Simulation summary

When rutile-type TiO2 with 1 Y on the Ti sublattice and 1 Cl on the O sublattice per 16-formula-unit cell (minimum-energy arrangement among those tried, cell and ions relaxed to zero stress, Cm, a ≤ b along the undistorted rutile axes, single-domain state, fixed cell, 0 K) is calculated with DFT-LDA (remark: the same calculation in r2SCAN+rVV10 missed its lab check; the rutile cell can't hold a distortion that may lower it; the cell is polar, so this may be a frozen ferroelectric's response; its symmetry isn't settled; undoped rutile TiO2 comes out much too soft), the differential permittivity along b averaged over fields from −1 to +1 MV/cm is 112, the induced polarisation along the b axis at 1 MV/cm, in the stiffer sense is 9.59 μC/cm2, the b-axis energy storage density (ESD) at 1 MV/cm in the stiffer sense is 3.68 J/cm³, the P(1 MV/cm) − P(0) along the softer sense of b is 10.06 μC/cm2 and the energy storage density at 1 MV/cm along b, in the softer direction is 3.94 J/cm³.

We ran r2SCAN+rVV10 with PBEsol's Born charges and ε∞ on (Bi, Li) co-doped SrZrO3 perovskite (1 Bi and 1 Li on Sr sites per 8 f.u.) (lowest-energy configuration found, zero stress, space group Pm, pseudocubic axes a ≤ b ≤ c, single-domain response at 0 K and constant strain) (remark: not checked against measurements; another form of the cell is lower in this method; the cell is polar, so this may be a frozen ferroelectric's response) and found that its εr along c between E = −1 and +1 MV/cm is 46.4, its dielectric polarization induced by a c-axis bias of 1 MV/cm of the stiffer polarity is 3.75 μC/cm2, its volumetric energy density stored at a c-axis bias of 1 MV/cm of the stiffer polarity is 1.86 J/cm³, its P_ind (1 MV/cm, c axis, softer polarity) is 4.28 μC/cm2 and its c-axis energy storage density (ESD) at 1 MV/cm for the softer polarity is 2.21 J/cm³.

When rutile TiO2 with 2 Ga for Ti and 1 Mo for Ti in 16 formula units (lowest arrangement found, stress-free, space group Cm, the ideal rutile cell's axes a ≤ b, single domain at 0 K and fixed strain) is calculated with r2SCAN+rVV10 with PBEsol's Born charges and ε∞ (remark: this method missed its lab check; functionals disagree on whether it's polar; the cell is polar, so this may be a frozen ferroelectric's response; undoped rutile TiO2 comes out much too soft), the εr along c between E = −1 and +1 MV/cm is 197, the dielectric polarization induced by a c-axis bias of 1 MV/cm of the stiffer polarity is 15.56 μC/cm2, the volumetric energy density stored at a c-axis bias of 1 MV/cm of the stiffer polarity is 6.96 J/cm³, the P_ind (1 MV/cm, c axis, softer polarity) is 19.15 μC/cm2 and the c-axis energy storage density (ESD) at 1 MV/cm for the softer polarity is 8.89 J/cm³.

We ran DFT-LDA on a rutile TiO2 supercell (16 formula units) containing 1 interstitial Li plus 1 In substituting for Ti (lowest-energy configuration found, relaxed to zero stress, space group P1, ideal rutile axes with a ≤ b, single domain at 0 K and constant strain) (remark: the same calculation in r2SCAN+rVV10 missed its lab check; the rutile cell can't hold a distortion that may lower it; undoped rutile TiO2 comes out much too soft) and found that its εr along c between E = −1 and +1 MV/cm is 170, its dielectric polarization induced by a c-axis bias of 1 MV/cm of the stiffer polarity is 13.96 μC/cm2, its volumetric energy density stored at a c-axis bias of 1 MV/cm of the stiffer polarity is 6.74 J/cm³, its P_ind (1 MV/cm, c axis, softer polarity) is 16.00 μC/cm2 and its c-axis energy storage density (ESD) at 1 MV/cm for the softer polarity is 8.05 J/cm³.

When a perovskite cell of 8 SrZrO3 units with 1 of its zirconium atoms replaced by cerium (stress-free P-1 reference state, axes apc ≤ bpc ≤ cpc, monodomain at 0 K, fixed-strain boundary conditions) is calculated with DFT (PBEsol) (remark: not checked against measurements), the a-axis large-signal dielectric constant κ for a ±1 MV/cm field swing is 43.0, the ΔPa at E = 1 MV/cm is 3.71 μC/cm2 and the stored energy density at 1 MV/cm along a is 1.87 J/cm³.

When Ruddlesden-Popper Sr4Ti3O10 with 2 La for Sr and 2 Na for Sr in 2 formula units (lowest arrangement found, stress-free, space group Pc, the ideal Ruddlesden-Popper cell's axes a ≤ b, single domain at 0 K and fixed strain) is calculated with DFT-LDA (remark: the same calculation in r2SCAN+rVV10 missed its lab check; the Ruddlesden-Popper cell can't hold tilts that may lower it; the cell is polar, so this may be a frozen ferroelectric's response; its symmetry isn't settled), the differential permittivity along b averaged over fields from −1 to +1 MV/cm is 83.3, the induced polarisation along the b axis at 1 MV/cm, in the stiffer sense is 7.14 μC/cm2, the b-axis energy storage density (ESD) at 1 MV/cm in the stiffer sense is 3.41 J/cm³, the P(1 MV/cm) − P(0) along the softer sense of b is 7.44 μC/cm2 and the energy storage density at 1 MV/cm along b, in the softer direction is 3.49 J/cm³.

When anatase TiO2 with 1 In for Ti and 1 Sb for Ti in 16 formula units (lowest arrangement found, stress-free, space group P1, the ideal anatase cell's axes a ≤ b, single domain at 0 K and fixed strain) is calculated with r2SCAN+rVV10 with PBEsol's Born charges and ε∞ (remark: this method missed its lab check; functionals disagree on whether it's polar; the cell is polar, so this may be a frozen ferroelectric's response), the a-axis large-signal dielectric constant κ for a ±1 MV/cm field swing is 73.3, the change in a-axis polarization from 0 to 1 MV/cm for the field polarity with the smaller response is 4.93 μC/cm2, the volumetric energy density on charging to 1 MV cm⁻¹ in the dielectrically stiffer sense along a is 2.31 J/cm³, the field-induced polarization along a at 1 MV/cm (softer sense) is 7.87 μC/cm2 and the stored energy density at 1 MV/cm along a (softer field polarity) is 2.50 J/cm³.

We ran DFT-LDA on Sr5Ti4O13 in the Ruddlesden-Popper structure with 2 substitutional Ca on the Sr sublattice per 2-formula-unit cell (lowest arrangement found, stress-free, space group Cc, the ideal Ruddlesden-Popper cell's axes a ≤ b, single domain at 0 K and fixed strain) (remark: the same calculation in r2SCAN+rVV10 missed its lab check; the cell is polar, so this may be a frozen ferroelectric's response) and found that its differential permittivity along b averaged over fields from −1 to +1 MV/cm is 120, its induced polarisation along the b axis at 1 MV/cm, in the stiffer sense is 10.39 μC/cm2, its b-axis energy storage density (ESD) at 1 MV/cm in the stiffer sense is 4.53 J/cm³, its P(1 MV/cm) − P(0) along the softer sense of b is 10.73 μC/cm2 and its energy storage density at 1 MV/cm along b, in the softer direction is 4.79 J/cm³.